Relaxed structures from a DFT study of Be on Al's site in InAl3P4 (P-43m)

They can include metastable forms and reference structures, such as a clean host or a free molecule. Learned potentials proposed many of the starting structures, and made any amorphous part.

A periodic cell (Al17BeIn6P24, charge -1), relaxed in r2SCAN with forces of up to 0.22 eV/Å left:
48
Lattice="-5.5794 -5.5794 5.5794 -5.5794 5.5794 5.5794 -5.5794 0 -11.1589" pbc="T T T"
P -7.034 -1.448 -9.699
Al -8.33 0.037 -8.337
P -6.951 1.548 -7.126
P -9.69 -1.445 -7.033
In -5.619 0.035 -5.624
Al -8.331 2.765 -5.616
In -11.123 -5.544 -5.537
Al -8.41 -2.816 -5.542
In -11.182 -0.048 -5.535
P -7.038 -1.446 -4.137
P -9.693 1.455 -4.138
P -9.794 -4.031 -4.032
P -12.529 -1.545 -4.033
Be -11.162 -2.787 -2.789
Al -5.588 -2.789 -2.804
Al -13.903 -0.041 -2.804
Al -8.416 -0.042 -2.775
Al -2.791 0.014 -2.79
Al -11.159 2.781 -2.79
Al -5.592 2.792 -2.792
P -7.046 -4.121 -1.462
P -9.791 -1.544 -1.547
P -4.123 -1.458 -1.459
P -7.053 1.44 -1.463
P -9.706 4.131 -1.458
P -15.282 -1.446 -1.443
P -12.627 1.456 -1.442
Al -8.416 -2.765 -0.043
In -11.14 -0.048 -0.047
In -5.579 0.006 0.006
Al -8.377 2.788 -0.004
P -9.713 -4.122 1.444
P -7.046 -1.468 1.444
P -9.713 1.44 1.443
P -12.629 -1.444 1.454
P -4.117 1.459 1.462
P -7.038 4.122 1.459
Al -5.57 -2.787 2.793
Al -13.991 0.037 2.757
Al -8.371 -0.004 2.79
Al -5.574 2.79 2.805
P -7.028 -4.122 4.134
P -9.695 -1.467 4.137
P -7.03 1.44 4.137
Al -8.327 -2.766 5.622
In -11.16 0.008 5.574
Al -8.364 2.789 5.585
P -9.687 1.441 7.045

A periodic cell (Al17BeIn6P24, charge +1), relaxed in r2SCAN with forces of up to 0.13 eV/Å left:
48
Lattice="-5.5794 -5.5794 5.5794 -5.5794 5.5794 5.5794 -5.5794 0 -11.1589" pbc="T T T"
P -7.062 -1.441 -9.62
Al -8.415 0.038 -8.307
P -7.077 1.522 -7.054
In -5.544 0.089 -5.674
Al -8.421 2.76 -5.559
Al -8.364 -2.689 -5.507
P -6.893 -1.415 -4.195
P -12.669 -1.481 -4.057
P -9.742 1.423 -4.105
P -9.661 -3.645 -3.642
Al -8.343 -0.08 -2.903
Be -11.555 -2.763 -2.767
Al -2.783 0.013 -2.812
Al -11.142 2.795 -2.756
Al -5.588 2.768 -2.8
P -9.635 -1.943 -1.949
P -4.084 -1.453 -1.471
P -7.06 1.393 -1.502
P -9.666 4.141 -1.471
P -15.305 -1.401 -1.384
P -12.658 1.474 -1.434
Al -8.319 -2.874 -0.086
In -11.282 0.02 0.041
In -5.573 -0.006 -0.021
In -0.159 -0.021 -0.008
Al -8.328 2.785 -0.043
P -9.682 -4.098 1.424
P -7.052 -1.468 1.394
P -9.647 1.395 1.38
P -12.669 -1.465 1.467
P -4.16 1.457 1.474
P -7.029 4.121 1.455
Al -11.09 2.781 2.747
Al -5.59 -2.773 2.772
Al -8.353 -0.039 2.778
Al -5.609 2.794 2.826
Al -13.915 0.081 2.869
P -7.058 -4.066 4.139
P -9.705 -1.483 4.107
P -12.463 1.421 4.135
P -7.05 1.43 4.141
P -4.156 -1.455 4.15
Al -8.407 -2.765 5.624
In -11.086 -0.041 5.613
In -5.643 -0.049 5.633
Al -8.363 2.788 5.585
P -9.7 1.472 7.055
Al -8.395 0.008 8.377

A periodic cell (Al17BeIn6P24, atomic moments summing to 0.5 μB), relaxed in r2SCAN with forces of up to 0.23 eV/Å left:
48
Lattice="-5.5794 -5.5794 5.5794 -5.5794 5.5794 5.5794 -5.5794 0 -11.1589" pbc="T T T"
P -7.03 -1.446 -9.701
Al -8.33 0.019 -8.335
P -6.959 1.558 -7.131
P -9.695 -1.444 -7.033
In -5.615 0.029 -5.621
Al -8.335 2.764 -5.61
In -11.125 -5.554 -5.541
Al -8.408 -2.814 -5.547
In -11.179 -0.049 -5.537
P -7.042 -1.441 -4.142
P -9.693 1.459 -4.133
P -9.786 -4.022 -4.026
P -12.526 -1.539 -4.025
Be -11.162 -2.797 -2.789
Al -5.59 -2.789 -2.809
Al -13.906 -0.046 -2.801
Al -8.413 -0.045 -2.779
Al -2.792 -0.001 -2.789
Al -11.16 2.779 -2.788
Al -5.595 2.791 -2.787
P -9.792 -1.54 -1.553
P -7.049 -4.119 -1.47
P -4.128 -1.457 -1.459
P -7.054 1.443 -1.461
P -9.709 4.133 -1.456
P -15.278 -1.443 -1.439
P -12.631 1.461 -1.445
Al -8.41 -2.769 -0.046
In -11.143 -0.05 -0.047
In -5.573 0.004 0.009
Al -8.376 2.787 -0.001
P -9.711 -4.11 1.447
P -7.046 -1.462 1.439
P -9.715 1.445 1.442
P -12.626 -1.443 1.453
P -4.113 1.461 1.471
P -7.034 4.124 1.458
Al -5.568 -2.789 2.787
Al -13.991 0.019 2.755
Al -8.371 -0.01 2.789
Al -5.573 2.791 2.808
P -7.03 -4.11 4.134
P -9.693 -1.463 4.14
P -7.028 1.446 4.136
Al -8.33 -2.769 5.627
In -11.165 0.003 5.569
Al -8.364 2.788 5.582
P -9.687 1.443 7.04

A periodic cell (Al35BeIn12P48, charge -1), relaxed in r2SCAN:
96
Lattice="5.5794 11.1589 5.5794 5.5794 5.5794 -11.1589 -5.5794 11.1589 -5.5794" pbc="T T T"
In 0.03 16.787 -16.692
P 1.387 18.273 -15.196
Al 2.751 16.765 -13.971
Al 2.794 11.151 -13.941
Al 0.001 13.956 -13.948
P 4.128 12.607 -12.608
P 1.451 15.288 -12.611
P 4.113 18.194 -12.621
P 4.1 23.761 -12.625
In 0.007 11.166 -11.159
Al 2.782 13.945 -11.163
Al -2.784 13.951 -11.157
In 5.572 16.745 -11.164
In -0.032 16.783 -11.205
Al 2.752 19.547 -11.196
In 5.571 22.327 -11.157
Al 2.828 8.388 -11.118
In 5.546 11.117 -11.116
P 1.474 12.6 -9.69
P -1.442 15.288 -9.713
P 4.126 15.277 -9.707
P 1.457 18.191 -9.71
P 4.118 20.855 -9.715
P 7.039 23.769 -9.695
P 4.201 9.617 -9.621
Al 0.008 8.365 -8.369
Be 5.581 8.363 -8.369
Al -2.79 11.149 -8.36
Al 2.829 11.108 -8.386
Al 8.329 11.109 -8.35
Al 0.001 13.94 -8.371
Al 5.581 13.937 -8.37
Al 2.782 16.731 -8.379
Al 8.375 16.732 -8.359
Al 0.002 19.525 -8.381
Al 5.581 19.529 -8.368
Al 2.79 22.311 -8.376
Al 2.831 5.608 -8.344
P 4.192 7.118 -7.122
P 6.96 9.617 -7.115
P 1.452 9.7 -7.03
P -1.473 12.624 -7.029
P 4.121 12.608 -7.041
P 1.453 15.28 -7.032
P 7.034 15.277 -7.031
P 4.116 18.192 -7.043
P 9.7 18.194 -7.03
P 1.453 20.86 -7.033
P 7.043 20.856 -7.022
P 4.12 23.772 -7.042
In 0.01 5.584 -5.581
Al 2.829 8.346 -5.619
Al -2.792 8.371 -5.575
In 5.612 11.12 -5.627
In -0.005 11.159 -5.583
Al 2.793 13.937 -5.583
Al 8.376 13.948 -5.571
In -0.007 16.741 -5.578
In 5.587 16.748 -5.578
Al 2.791 19.525 -5.578
Al -2.83 13.924 -5.539
P 1.475 7.04 -4.131
P -1.462 9.708 -4.119
P 4.13 9.702 -4.137
P 1.457 12.613 -4.12
P 7.034 12.603 -4.134
P -1.454 15.279 -4.128
P 4.127 15.28 -4.129
P 9.709 15.29 -4.127
P 1.457 18.197 -4.116
P 7.045 18.191 -4.117
P 4.127 20.861 -4.125
Al 0.002 2.785 -2.778
Al 2.786 5.565 -2.79
Al 0.001 8.362 -2.792
Al 2.795 11.147 -2.799
Al -0.006 13.945 -2.789
Al 5.591 13.946 -2.797
Al 2.791 16.731 -2.789
Al -0.01 19.524 -2.779
P 4.119 7.038 -1.466
P 1.455 9.702 -1.454
P 4.12 12.62 -1.465
P 1.452 15.282 -1.451
P 7.045 15.286 -1.459
P 4.117 18.196 -1.459
P 1.453 4.122 -1.446
P 1.442 20.866 -1.442
Al 2.783 8.357 0.002
In 5.579 11.166 0
Al 2.791 13.947 0.004
P 1.456 7.024 1.458
P 4.124 9.7 1.451
P 1.461 12.61 1.462
P 7.042 12.614 1.46
P 4.132 15.281 1.453

A periodic cell (Al35BeIn12P48, charge +1), relaxed in r2SCAN:
96
Lattice="5.5794 11.1589 5.5794 5.5794 5.5794 -11.1589 -5.5794 11.1589 -5.5794" pbc="T T T"
P 1.513 18.672 -14.808
Al 0.007 13.958 -13.925
Al 2.799 16.812 -13.849
P 1.495 20.371 -13.108
P 4.089 12.622 -12.6
P 1.437 15.318 -12.595
P 4.076 23.726 -12.639
In -0.022 11.19 -11.159
In -0.066 16.79 -11.197
Al 2.804 19.433 -11.244
Al 2.725 8.418 -11.136
In 5.513 11.146 -11.121
Al 2.768 13.967 -11.148
P 4.077 20.846 -9.773
P 4.07 9.681 -9.671
P 1.414 12.651 -9.687
P -1.483 15.307 -9.718
P 4.152 15.275 -9.712
P 1.463 18.177 -9.738
P 7.012 23.775 -9.693
Al -0.028 8.391 -8.361
Be 5.167 8.378 -8.371
Al 2.73 11.143 -8.401
Al 5.617 13.949 -8.39
Al -0.047 13.981 -8.351
Al 2.809 16.736 -8.398
Al 0.039 19.509 -8.382
Al 5.545 19.532 -8.399
Al 2.793 22.289 -8.384
Al 8.349 22.319 -8.36
Al -2.81 11.197 -8.342
P 4.061 7.074 -7.082
P 4.114 12.61 -7.106
P 1.484 15.282 -7.062
P 6.983 20.876 -7.052
P 4.095 23.784 -7.055
P 1.409 9.727 -7.019
P -1.52 12.663 -6.98
P 7.037 15.297 -7.032
P 4.102 18.21 -7.046
P 9.685 18.272 -7.013
P 1.453 20.867 -7.034
Al 2.733 8.341 -5.608
In -0.037 11.187 -5.567
In 5.455 11.2 -5.563
Al 8.374 13.948 -5.611
Al 2.797 13.952 -5.589
In 0.092 16.806 -5.616
In 5.559 16.756 -5.594
In 11.034 16.758 -5.569
Al 2.8 19.561 -5.567
Al -2.805 8.388 -5.534
Al -2.782 14.062 -5.5
P 4.13 9.639 -4.154
P 7.051 12.576 -4.174
P -1.311 15.33 -4.167
P 1.419 7.05 -4.107
P -1.504 9.763 -4.093
P 1.49 12.6 -4.138
P 4.116 15.29 -4.133
P 9.675 15.291 -4.078
P 1.483 18.247 -4.089
P 6.991 18.206 -4.122
P 4.106 20.906 -4.103
Al -2.775 16.659 -2.891
Al 0.02 2.828 -2.775
Al 2.772 5.592 -2.786
Al -0.042 8.386 -2.773
Al 2.806 11.14 -2.8
Al 5.558 13.932 -2.815
Al 0.069 13.953 -2.792
Al 2.799 16.755 -2.775
Al 8.309 16.759 -2.767
Al -0.027 19.535 -2.761
P 4.144 7.041 -1.479
P 1.491 9.67 -1.469
P 4.119 12.607 -1.466
P 6.995 15.264 -1.468
P 1.446 4.161 -1.418
P -1.319 12.581 -1.428
P 1.486 15.293 -1.441
P 4.104 18.228 -1.434
P 1.438 20.919 -1.384
Al 2.814 8.346 -0.002
In 0.093 11.122 0.033
In 5.582 11.167 0.004
Al 2.807 13.949 0.012
Al 8.348 13.957 -0.005
In -0.007 16.74 -0.01
In 5.563 16.746 0.001
P 1.464 7.012 1.44
P 4.128 9.707 1.459
P 1.488 12.626 1.489
P 7.023 12.633 1.466
P 4.124 15.293 1.47
Al 2.81 11.162 2.807

A periodic cell (Al35BeIn12P48, atomic moments summing to 0.5 μB), relaxed in r2SCAN:
96
Lattice="5.5794 11.1589 5.5794 5.5794 5.5794 -11.1589 -5.5794 11.1589 -5.5794" pbc="T T T"
In 0.024 16.782 -16.693
P 1.38 18.262 -15.196
Al 0 13.948 -13.95
Al 2.75 16.764 -13.967
P 1.452 15.274 -12.611
P 4.116 18.185 -12.619
P 4.104 23.755 -12.619
In 0.005 11.159 -11.161
Al -2.784 13.945 -11.161
Al 2.786 13.942 -11.161
In -0.029 16.777 -11.205
Al 2.756 19.539 -11.193
In 5.571 22.317 -11.156
Al 2.825 8.385 -11.122
In 5.546 11.121 -11.118
P 1.468 12.595 -9.694
P 7.031 12.597 -9.7
P -1.446 15.278 -9.711
P 4.127 15.274 -9.707
P 1.455 18.179 -9.713
P 4.116 20.845 -9.714
P 7.037 23.76 -9.698
P 4.198 9.605 -9.621
Al 2.83 5.607 -8.351
Be 5.582 8.364 -8.37
Al 2.828 11.117 -8.389
Al 0.001 13.939 -8.367
Al 5.582 13.941 -8.37
Al 2.784 16.731 -8.377
Al 0.007 19.519 -8.38
Al 5.581 19.524 -8.369
Al 2.791 22.307 -8.376
Al 8.33 11.116 -8.347
P 4.201 7.105 -7.124
P 6.963 9.602 -7.116
P 1.456 9.69 -7.037
P -1.474 12.616 -7.023
P 4.127 12.601 -7.04
P 1.454 15.273 -7.029
P 7.035 15.274 -7.032
P 4.117 18.188 -7.042
P 9.701 18.187 -7.028
P 7.044 20.849 -7.025
P 1.454 20.852 -7.033
P 4.121 23.764 -7.041
In 0.008 5.577 -5.586
Al 2.833 8.348 -5.623
In 5.616 11.122 -5.626
In -0.003 11.156 -5.583
Al 2.795 13.935 -5.582
Al 8.373 13.944 -5.575
In -0.008 16.739 -5.574
In 5.584 16.744 -5.58
Al 2.789 19.521 -5.578
Al -2.833 13.928 -5.537
P 1.473 7.034 -4.141
P -1.462 9.7 -4.12
P 4.135 9.69 -4.137
P 1.457 12.608 -4.124
P 7.035 12.594 -4.136
P -1.457 15.27 -4.12
P 4.126 15.275 -4.13
P 9.706 15.278 -4.128
P 1.455 18.19 -4.116
P 7.044 18.186 -4.122
P 4.122 20.857 -4.123
Al -2.785 5.569 -2.784
Al 2.787 5.571 -2.791
Al 0.005 8.362 -2.793
Al 2.799 11.15 -2.802
Al -0.005 13.94 -2.784
Al 5.59 13.943 -2.802
Al 2.791 16.73 -2.788
Al -0.012 19.519 -2.779
Al 5.584 19.52 -2.794
Al 2.785 22.309 -2.779
P -1.45 7.022 -1.45
P 4.122 7.031 -1.462
P 1.462 9.696 -1.457
P 4.125 12.614 -1.464
P 1.456 15.274 -1.452
P 7.048 15.279 -1.464
P 4.119 18.193 -1.457
P 1.449 4.114 -1.447
P 1.44 20.858 -1.442
Al 2.784 8.354 0.002
In -0.002 11.162 -0.005
In 5.58 11.159 -0.002
Al 2.791 13.941 0.002
Al 2.784 19.525 0.005
P 4.122 9.692 1.452
P 1.461 12.605 1.46
P 7.038 12.609 1.458
P 4.131 15.274 1.451
Al 2.796 11.152 2.797
Al 5.579 13.939 2.797

A periodic cell (Al17BeIn6P24, charge +1), relaxed in HSE06 with forces of up to 0.16 eV/Å left:
48
Lattice="-5.5794 -5.5794 5.5794 -5.5794 5.5794 5.5794 -5.5794 0 -11.1589" pbc="T T T"
P -7.068 -1.449 -9.609
Al -8.419 0.041 -8.305
P -7.074 1.519 -7.055
P -9.728 -1.459 -7.004
In -5.537 0.095 -5.672
Al -8.415 2.757 -5.561
Al -8.363 -2.69 -5.497
P -6.888 -1.411 -4.193
P -12.663 -1.479 -4.062
P -9.741 1.423 -4.11
P -9.655 -3.64 -3.633
Al -8.346 -0.08 -2.907
Be -11.557 -2.764 -2.769
Al -2.783 0.007 -2.805
Al -11.134 2.793 -2.757
Al -5.588 2.763 -2.799
P -9.63 -1.941 -1.952
P -4.095 -1.456 -1.467
P -7.063 1.389 -1.504
P -9.666 4.148 -1.471
P -15.298 -1.402 -1.382
P -12.668 1.486 -1.444
Al -8.326 -2.875 -0.088
In -5.575 -0.002 -0.017
In -0.182 -0.045 -0.029
Al -8.331 2.784 -0.048
In -11.305 0.041 0.051
P -9.675 -4.1 1.433
P -7.055 -1.474 1.391
P -9.645 1.389 1.376
P -12.67 -1.468 1.473
P -4.162 1.462 1.476
P -7.032 4.118 1.453
Al -11.088 2.776 2.743
Al -5.587 -2.767 2.772
Al -8.351 -0.041 2.779
Al -5.606 2.799 2.827
Al -13.914 0.086 2.869
P -7.062 -4.057 4.134
P -9.703 -1.489 4.103
P -12.461 1.422 4.14
P -7.046 1.431 4.138
Al -8.408 -2.763 5.627
In -11.08 -0.046 5.616
In -5.638 -0.049 5.628
Al -8.361 2.788 5.582
P -9.696 1.478 7.056
Al -8.393 0.006 8.372

A periodic cell (Al17BeIn6P24, net moment 1 μB), relaxed in HSE06:
48
Lattice="-5.5794 -5.5794 5.5794 -5.5794 5.5794 5.5794 -5.5794 0 -11.1589" pbc="T T T"
P -7.035 -1.447 -9.699
Al -8.335 0.022 -8.338
P -6.964 1.552 -7.121
P -9.697 -1.444 -7.035
Al -8.403 -2.81 -5.554
In -5.598 0.022 -5.616
Al -8.341 2.768 -5.603
In -11.14 -5.559 -5.545
In -11.175 -0.046 -5.538
P -7.041 -1.44 -4.144
P -9.696 1.455 -4.13
P -9.78 -4.026 -4.032
P -12.531 -1.532 -4.028
Be -11.162 -2.802 -2.788
Al -5.588 -2.789 -2.812
Al -13.911 -0.042 -2.799
Al -8.409 -0.041 -2.782
Al -2.791 -0.004 -2.79
Al -11.162 2.781 -2.788
Al -5.598 2.794 -2.783
P -7.043 -4.121 -1.468
P -9.786 -1.535 -1.55
P -4.129 -1.457 -1.46
P -7.052 1.441 -1.455
P -9.706 4.129 -1.458
P -15.281 -1.441 -1.436
P -12.628 1.455 -1.446
Al -8.404 -2.772 -0.045
In -11.143 -0.047 -0.046
In -5.575 0 0.006
Al -8.373 2.787 0.002
P -7.048 -1.458 1.439
P -9.714 1.444 1.439
P -9.711 -4.103 1.451
P -12.625 -1.441 1.452
P -4.121 1.458 1.467
P -7.03 4.125 1.459
Al -5.567 -2.786 2.781
Al -13.986 0.019 2.76
Al -8.37 -0.004 2.79
Al -5.575 2.789 2.81
P -7.03 -4.104 4.132
P -9.692 -1.461 4.139
P -7.027 1.444 4.142
Al -8.335 -2.77 5.628
In -11.163 0 5.568
Al -8.367 2.788 5.58
P -9.692 1.44 7.034

A periodic cell (Al17BeIn6P24, charge -1), relaxed in HSE06 with forces of up to 0.13 eV/Å left:
48
Lattice="-5.5794 -5.5794 5.5794 -5.5794 5.5794 5.5794 -5.5794 0 -11.1589" pbc="T T T"
P -7.032 -1.443 -9.702
Al -8.331 0.039 -8.337
P -6.948 1.545 -7.12
P -9.691 -1.443 -7.033
In -5.618 0.033 -5.626
Al -8.332 2.765 -5.615
In -11.122 -5.547 -5.539
Al -8.41 -2.815 -5.541
In -11.18 -0.05 -5.537
P -7.036 -1.441 -4.139
P -9.697 1.451 -4.141
P -9.798 -4.034 -4.036
P -12.527 -1.54 -4.035
Be -11.163 -2.788 -2.789
Al -5.589 -2.79 -2.804
Al -13.903 -0.039 -2.803
Al -8.417 -0.039 -2.775
Al -2.792 0.016 -2.79
Al -11.161 2.781 -2.79
Al -5.593 2.792 -2.792
P -7.043 -4.124 -1.457
P -9.791 -1.543 -1.546
P -4.124 -1.456 -1.458
P -7.051 1.437 -1.458
P -9.707 4.133 -1.457
P -15.283 -1.444 -1.442
P -12.624 1.453 -1.437
Al -8.416 -2.764 -0.042
In -11.138 -0.05 -0.049
In -5.578 0.004 0.004
Al -8.377 2.789 -0.003
P -9.717 -4.126 1.441
P -7.044 -1.463 1.441
P -9.717 1.436 1.439
P -12.627 -1.439 1.452
P -4.121 1.455 1.459
P -7.035 4.127 1.457
Al -5.571 -2.788 2.793
Al -13.991 0.039 2.757
Al -8.371 -0.001 2.79
Al -5.575 2.79 2.805
P -7.026 -4.125 4.139
P -9.696 -1.465 4.138
P -7.027 1.437 4.142
Al -8.327 -2.766 5.623
In -11.159 0.005 5.572
Al -8.364 2.79 5.587
P -9.691 1.437 7.041

A periodic cell (Al17BeIn6P24, charge +1), relaxed in DD-RSH-CAM with forces of up to 0.12 eV/Å left:
48
Lattice="-5.5794 -5.5794 5.5794 -5.5794 5.5794 5.5794 -5.5794 0 -11.1589" pbc="T T T"
P -7.07 -1.451 -9.607
Al -8.419 0.04 -8.305
P -7.079 1.522 -7.056
P -9.725 -1.463 -7.006
In -5.538 0.097 -5.674
Al -8.416 2.758 -5.559
Al -8.363 -2.691 -5.496
P -6.889 -1.412 -4.191
P -12.668 -1.48 -4.06
P -9.739 1.424 -4.108
P -9.657 -3.641 -3.633
Al -8.347 -0.081 -2.906
Be -11.56 -2.764 -2.769
Al -2.783 0.008 -2.804
Al -11.135 2.793 -2.756
Al -5.589 2.763 -2.8
P -9.631 -1.944 -1.955
P -4.093 -1.458 -1.47
P -7.065 1.391 -1.506
P -9.664 4.145 -1.474
P -15.296 -1.402 -1.383
P -12.669 1.487 -1.443
Al -8.327 -2.873 -0.089
In -11.296 0.032 0.042
In -5.575 -0.002 -0.018
In -0.173 -0.036 -0.019
Al -8.331 2.783 -0.048
P -9.673 -4.097 1.434
P -7.057 -1.475 1.393
P -9.644 1.389 1.376
P -12.671 -1.468 1.473
P -4.16 1.464 1.479
P -7.035 4.116 1.455
Al -11.087 2.775 2.742
Al -5.587 -2.767 2.773
Al -8.351 -0.041 2.779
Al -5.606 2.8 2.828
Al -13.914 0.086 2.868
P -7.063 -4.056 4.133
P -9.701 -1.491 4.099
P -12.463 1.424 4.138
P -7.048 1.432 4.136
Al -8.409 -2.763 5.626
In -5.638 -0.05 5.628
In -11.08 -0.046 5.616
Al -8.36 2.789 5.582
P -9.694 1.481 7.059
Al -8.394 0.008 8.373

A periodic cell (Al17BeIn6P24, net moment 1 μB), relaxed in DD-RSH-CAM:
48
Lattice="-5.5794 -5.5794 5.5794 -5.5794 5.5794 5.5794 -5.5794 0 -11.1589" pbc="T T T"
P -7.036 -1.449 -9.697
Al -8.335 0.02 -8.338
P -6.967 1.556 -7.124
P -9.694 -1.446 -7.037
Al -8.403 -2.81 -5.554
In -5.598 0.022 -5.616
Al -8.341 2.768 -5.603
In -11.14 -5.559 -5.546
In -11.175 -0.047 -5.538
P -7.043 -1.442 -4.142
P -9.694 1.456 -4.127
P -9.777 -4.023 -4.03
P -12.533 -1.535 -4.026
Be -11.162 -2.802 -2.788
Al -5.588 -2.788 -2.811
Al -13.911 -0.043 -2.8
Al -8.409 -0.042 -2.781
Al -2.791 -0.004 -2.79
Al -11.162 2.781 -2.788
Al -5.598 2.794 -2.783
P -9.783 -1.538 -1.552
P -7.045 -4.119 -1.47
P -4.127 -1.459 -1.463
P -7.054 1.443 -1.456
P -9.704 4.127 -1.46
P -15.278 -1.444 -1.438
P -12.63 1.457 -1.448
Al -8.404 -2.771 -0.045
In -11.142 -0.048 -0.046
In -5.575 0 0.006
Al -8.373 2.788 0.003
P -7.05 -1.459 1.442
P -9.713 1.446 1.441
P -9.709 -4.101 1.453
P -12.627 -1.443 1.454
P -4.119 1.461 1.469
P -7.032 4.124 1.461
Al -5.567 -2.786 2.781
Al -13.987 0.018 2.76
Al -8.37 -0.004 2.79
Al -5.576 2.79 2.81
P -7.033 -4.102 4.13
P -9.69 -1.464 4.136
P -7.028 1.446 4.14
Al -8.336 -2.769 5.628
In -11.163 -0.001 5.568
Al -8.366 2.788 5.58
P -9.69 1.442 7.036

A periodic cell (Al17BeIn6P24, charge -1), relaxed in DD-RSH-CAM with forces of up to 0.13 eV/Å left:
48
Lattice="-5.5794 -5.5794 5.5794 -5.5794 5.5794 5.5794 -5.5794 0 -11.1589" pbc="T T T"
P -7.034 -1.448 -9.699
Al -8.33 0.037 -8.337
P -6.951 1.548 -7.126
P -9.69 -1.445 -7.033
In -5.619 0.035 -5.624
Al -8.331 2.765 -5.616
In -11.123 -5.544 -5.537
Al -8.41 -2.816 -5.542
In -11.182 -0.048 -5.535
P -7.038 -1.446 -4.137
P -9.693 1.455 -4.138
P -9.794 -4.031 -4.032
P -12.529 -1.545 -4.033
Be -11.162 -2.787 -2.789
Al -5.588 -2.789 -2.804
Al -13.903 -0.041 -2.804
Al -8.416 -0.042 -2.775
Al -2.791 0.014 -2.79
Al -11.159 2.781 -2.79
Al -5.592 2.792 -2.792
P -7.046 -4.121 -1.462
P -9.791 -1.544 -1.547
P -4.123 -1.458 -1.459
P -7.053 1.44 -1.463
P -9.706 4.131 -1.458
P -15.282 -1.446 -1.443
P -12.627 1.456 -1.442
Al -8.416 -2.765 -0.043
In -11.14 -0.048 -0.047
In -5.579 0.006 0.006
Al -8.377 2.788 -0.004
P -9.713 -4.122 1.444
P -7.046 -1.468 1.444
P -9.713 1.44 1.443
P -12.629 -1.444 1.454
P -4.117 1.459 1.462
P -7.038 4.122 1.459
Al -5.57 -2.787 2.793
Al -13.991 0.037 2.757
Al -8.371 -0.004 2.79
Al -5.574 2.79 2.805
P -7.028 -4.122 4.134
P -9.695 -1.467 4.137
P -7.03 1.44 4.137
Al -8.327 -2.766 5.622
In -11.16 0.008 5.574
Al -8.364 2.789 5.585
P -9.687 1.441 7.045
